Computed values

[harmonic transition-state theory on r2SCAN+rVV10//rev-vdW-DF2] H2O_ads → OH_ads + H_ads on silicon-terminated TiSi2(111) with the C54 structure (remark: the same calculation in rev-vdW-DF2 missed its lab check on barriers): log10 of the forward rate constant in s⁻¹ at 200 °C = 7.1, log10 of the forward rate constant in s⁻¹ at 300 °C = 8.0, log10 of the forward rate constant in s⁻¹ at 400 °C = 8.6, log10(k_rev/s⁻¹) at 300 °C, per site at unit coverages = 1.1, common logarithm of the reaction probability per molecule striking the surface from the gas at 300 °C = -4.1
[harmonic transition-state theory on optB88-vdW//rev-vdW-DF2] H* + BF* → B* + HF* on Mo(110) (remark: the same calculation in rev-vdW-DF2 missed its lab check on barriers; only an estimate, as no saddle converged): lg(kf/s⁻¹) at 200 °C, site-normalised, unit coverages = -14.8, lg(kf/s⁻¹) at 300 °C, site-normalised, unit coverages = -9.9, lg(kf/s⁻¹) at 400 °C, site-normalised, unit coverages = -6.4, log10(k_rev/s⁻¹) at 300 °C, per site at unit coverages = 7.7
[harmonic transition-state theory on rev-vdW-DF2] reaction Ru(CH2CHCHCH2)(PhEt)* → Ru(cyclo[C(CHCH3)CHCHCHCHCH])(CH2CHCHCH2)* + H* on Ru(10-11), PhEt: ethylbenzene (remark: this method missed its lab check on barriers; the barrier may be far too high, as the path may not begin at the reactant's lowest pose): log10 of the forward rate constant in s⁻¹ at 200 °C = 5.6, log10 of the forward rate constant in s⁻¹ at 300 °C = 6.9, log10 of the forward rate constant in s⁻¹ at 400 °C = 7.8, common logarithm of the reaction probability per molecule striking the surface from the gas at 300 °C = 0.0
[harmonic transition-state theory on optB88-vdW//rev-vdW-DF2] reaction Si(CH3)(N(C(CH3)(NCH(CH3)2))(CH(CH3)2))* → iPr-amd* + SiCH3* on Cu(111), iPr-amd: N,N'-diisopropylacetamidinate (remark: the same calculation in rev-vdW-DF2 missed its lab check on barriers): log10 of the forward rate constant in s⁻¹ at 200 °C = 6.6, log10 of the forward rate constant in s⁻¹ at 300 °C = 7.5, log10 of the forward rate constant in s⁻¹ at 400 °C = 8.2, log10(k_rev/s⁻¹) at 300 °C, per site at unit coverages = 9.0
[harmonic transition-state theory on r2SCAN+rVV10//rev-vdW-DF2] reaction Ni(EtCp)2* + H* → Ni(EtCp)* + EtCpH* on Ni/Si-terminated NiSi(111), EtCpH: 1-ethylcyclopentadiene (remark: the same calculation in rev-vdW-DF2 missed its lab check on barriers; the path may rise further; only an estimate, as no saddle converged): lg(kf/s⁻¹) at 200 °C, site-normalised, unit coverages = -6.7, lg(kf/s⁻¹) at 300 °C, site-normalised, unit coverages = -3.2, lg(kf/s⁻¹) at 400 °C, site-normalised, unit coverages = -0.7, log10(k_rev/s⁻¹) at 300 °C, per site at unit coverages = -23.6
[harmonic transition-state theory on rev-vdW-DF2] reaction Al(CH3CH(CH2)CH3)(EtCp)* → Al(CH3CH(CH2)CH3)* + (EtCp)* on Al/Ir-terminated IrAl(110) (remark: this method missed its lab check on barriers): log10 of the forward rate constant in s⁻¹ at 200 °C = 10.4, log10 of the forward rate constant in s⁻¹ at 300 °C = 11.0, log10 of the forward rate constant in s⁻¹ at 400 °C = 11.3, log10(k_rev/s⁻¹) at 300 °C, per site at unit coverages = 9.8
[harmonic transition-state theory on rev-vdW-DF2] the reaction CH3CHO* → CH3CO* + H* on Al-terminated RuAl(100) (remark: this method missed its lab check on barriers): log10 of the forward rate constant in s⁻¹ at 200 °C = 6.7, log10 of the forward rate constant in s⁻¹ at 300 °C = 7.8, log10 of the forward rate constant in s⁻¹ at 400 °C = 8.6, log10(k_rev/s⁻¹) at 300 °C, per site at unit coverages = 9.5, common logarithm of the reaction probability per molecule striking the surface from the gas at 300 °C = 0.0
[harmonic transition-state theory on RPBE//rev-vdW-DF2] Al(C2H5)3* → Al(C2H5)2* + C2H5* on I-precovered, Al-terminated Al3Ti(110) (6.4 I/nm²), cell cross-section 1.4 nm^2 (remark: the barrier may be too high, as the path starts above the reactants' lowest state; may be too fast, as any rise to the separated fragments isn't counted; the reactant is unbound in this method, so this means little): log10 of the forward rate constant in s⁻¹ at 200 °C = -26.1, log10 of the forward rate constant in s⁻¹ at 300 °C = -19.7, log10 of the forward rate constant in s⁻¹ at 400 °C = -15.2
[harmonic transition-state theory on optB88-vdW//rev-vdW-DF2] SiH2I* dissociation to SiHI* and H* on Mo/Si-terminated t-MoSi2(110) (remark: the same calculation in rev-vdW-DF2 missed its lab check on barriers): log10 of the forward rate constant in s⁻¹ at 200 °C = 10.0, log10 of the forward rate constant in s⁻¹ at 300 °C = 10.6, log10 of the forward rate constant in s⁻¹ at 400 °C = 10.9, log10(k_rev/s⁻¹) at 300 °C, per site at unit coverages = 11.5
[harmonic transition-state theory on optB88-vdW//rev-vdW-DF2] surface reaction H2O_ads + Cl_ads → HCl_ads + OH_ads on Ru/Si-terminated CsCl-structure RuSi(110) (remark: the same calculation in rev-vdW-DF2 missed its lab check on barriers): lg(kf/s⁻¹) at 200 °C, site-normalised, unit coverages = 10.0, lg(kf/s⁻¹) at 300 °C, site-normalised, unit coverages = 10.6, lg(kf/s⁻¹) at 400 °C, site-normalised, unit coverages = 11.1, log10(k_rev/s⁻¹) at 300 °C, per site at unit coverages = 13.1
[harmonic transition-state theory on RPBE//rev-vdW-DF2] the reaction Al(N(CH3)2)I2* → AlI2* + N(CH3)2* on Al-terminated θ-CuAl2(001): log10 of the forward rate constant in s⁻¹ at 200 °C = 5.6, log10 of the forward rate constant in s⁻¹ at 300 °C = 7.0, log10 of the forward rate constant in s⁻¹ at 400 °C = 7.9, log10(k_rev/s⁻¹) at 300 °C, per site at unit coverages = 7.6, common logarithm of the reaction probability per molecule striking the surface from the gas at 300 °C = -2.3
[harmonic transition-state theory on RPBE//rev-vdW-DF2] CH3OH(ads) → CH3(ads) + OH(ads) on ε-TaN(10-11) (N termination): log10 of the forward rate constant in s⁻¹ at 200 °C = 2.0, log10 of the forward rate constant in s⁻¹ at 300 °C = 4.0, log10 of the forward rate constant in s⁻¹ at 400 °C = 5.4, log10(k_rev/s⁻¹) at 300 °C, per site at unit coverages = -14.4, common logarithm of the reaction probability per molecule striking the surface from the gas at 300 °C = -5.4